Computed values

LiBa2CuAs2 [Pmma] | r2SCAN | effective electron mass m<sub>n</sub>* in the direction of lowest mass 0.32 m_0 | electron effective mass in the heaviest direction 0.71 m_0 | electron effective mass for density of states calculations 0.59 m_0 | CB to CB+1 separation ΔE at the CBM k-point 0.06 eV | minimum energy separation to the next conduction band for states near the CBM 0.04 eV | hole effective mass in the lightest direction 0.24 m_0